When orthorhombic NbNiCu in #71 is calculated with r2SCAN, the volume is 13.1 Å³/atom.
When monoclinic YMg<sub>3</sub>Ni in #11 is calculated with r2SCAN, the volume is 21.2 Å³/atom.
When hexagonal CaZnGe in #194 is calculated with r2SCAN, the volume is 21.9 Å³/atom.
We ran r2SCAN on Sr2MgCu4Ga3 in P-4m2 and found that its volume is 19.4 Å³/atom.